compound & symmetry & case & functional & remark & result \\
\hline
GeBiSbTe₄ & C2/m & +0.5% biaxial strain in the (010) plane & LDA & doubtful: the average over energy may be far from the value at the Fermi level itself, and can even change the other way & density of states within about 0.4 eV of the Fermi energy 0.436 states/eV per atom \\
W2ReO9 & P-3m1 & +2.4% biaxial strain in the (0001) plane, other dimensions held & PBEsol & - & density of states within about 0.4 eV of the Fermi energy 0.148 states/eV per atom; mean in-plane stress (negative in compression) 11.77 GPa \\
ordered VTa₀.₅Nb₀.₅Se₄ & C2/m & - & PBEsol & - & density of states within about 0.4 eV of the Fermi energy 0.757 states/eV per atom \\
CoFeO₂ & P-3m1 & - & r²SCAN & - & density of states within about 0.4 eV of the Fermi energy 0.772 states/eV per atom; spin polarization near E_F -96.42 %; maximum local spin moment 3.752 Bohr magnetons \\
Ti₄ScHf₃Si₈ & Pm & +2.4% biaxial strain in the (001) plane, other dimensions held & PBEsol & - & density of states within about 0.4 eV of the Fermi energy 0.431 states/eV per atom; E_strain 18.99 meV atom⁻¹; mean in-plane stress (negative in compression) 7.610 GPa \\
ordered Al₀.₅In₀.₅BSb₂ & P-4m2 & +2% biaxial strain in the (110) plane & r²SCAN & - & density of states within about 0.4 eV of the Fermi energy 0.113 states/eV per atom \\
YBiTe2 & P3m1 & - & LDA & doubtful & density of states within about 0.4 eV of the Fermi energy 0.498 states/eV per atom \\
PbSiGe₂ & P1 & - & r²SCAN & - & density of states within about 0.4 eV of the Fermi energy 0.084 states/eV per atom \\
CoPtNi2Si4 & P21/m & - & LDA (VWN) & - & density of states within about 0.4 eV of the Fermi energy 0.307 states/eV per atom \\
TiTa2AlC2 & P3m1 & +2.25% shear strain between [11-20] and [0001] & PBEsol & - & density of states within about 0.4 eV of the Fermi energy 0.332 states/eV per atom; E_strain 3.363 meV atom⁻¹; shear component of the stress tensor 3.708 GPa \\
Si7Ge3Sn4 & Imm2 & - & PBEsol & - & density of states within about 0.4 eV of the Fermi energy 0.105 states/eV per atom \\
Mo₂TiC₃ & P-6m2 & +1.5% biaxial strain in the (0001) plane & PBE & - & density of states within about 0.4 eV of the Fermi energy 0.456 states/eV per atom; E_strain 8.472 meV atom⁻¹; mean in-plane stress (negative in compression) 8.994 GPa \\